Calculated properties

When a substitutional bromine atom in trigonal selenium (1 in 27) is calculated with RPBE+D3(BJ), the calculated highest occupied to lowest unoccupied eigenvalue gap is 0.000 eV. When NbTaO<sub>5</sub> (P-1, No. 2) is calculated with WC (remark: doubtful), the average electron effective mass is 1.47 m_e. When Sb substituting for Si in SrAlSi (P-6m2) (1 in 8) is calculated with SCAN, the electronic density of states near the Fermi level (within about 0.4 eV) is 0.393 states/eV per atom. We ran PBE on a neutral copper-on-lithium antisite in Cu<sub>2</sub>LiRbTe<sub>2</sub> (P-3m1, No. 164) (24-atom cell, from the pure elements) and found that its energy of formation is 1.60 eV. When orthorhombic platinum silicide (Pnma, No. 62) is calculated with PBE, the electronic density of states near the Fermi level (within about 0.4 eV) is 0.246 states/eV per atom. When GeSb2Te4 (R-3m) is calculated with PBE+rVV10L (remark: doubtful: it includes the strain energy of another functional's geometry), the formation energy from the elements is -0.01 eV per atom. When it is measured, the formation enthalpy is -0.1172 eV/atom (layered tetradymite-like, 298 K, silver-saturated, extrapolated from 455-505 K, EMF of galvanic cells). We ran r2SCAN on a neutral silicon vacancy defect in TaSiC<sub>2</sub> (R3m, No. 160) (28-atom cell) and found that its mean outward displacement of first-shell atoms from the defect site is 0.361 Å and its max. displacement of host atoms is 0.406 Å. When a film, in (11-20) orientation, of RbCsI<sub>2</sub> (about 11 Å thick ({110} on the underlying cubic axes), with Tl for the outermost Rb) is calculated with revPBE+D3(BJ), the EA is 1.67 eV. We ran RPBE+D3 on the (0001) surface of alpha-quartz SiO2 (P3221) (9.1 Å film) (remark: doubtful: it includes the strain energy of another functional's geometry) and found that its surface energy per unit area is 2.24 J/m2. In experiments on SiO2 (quartz, P3121), the mean surface energy is 0.78 J/m² (powder). We ran PBE+D3(BJ) on a nanosheet of W<sub>2</sub>Se<sub>3</sub>S (Cm, No. 8) (1 layer) (remark: doubtful) and found that its EA is 3.37 eV. When NiSeS (P21/c) is calculated with PBEsol, the a-axis lattice constant is 5.736 Å, the lattice parameter b is 5.660 Å, the c is 5.714 Å, the ρ is 6.077 g/cm3, the average nearest-neighbor distance ⟨d<sub>NN</sub>⟩ is 2.285 Å and the conventional unit cell angle β is 90.34 °. When the (110) surface plane of AlCuTa<sub>2</sub> (Pmmm, No. 47) (4.6 Å film) is calculated with PBE, the surface energy per unit area is 1.98 J/m2.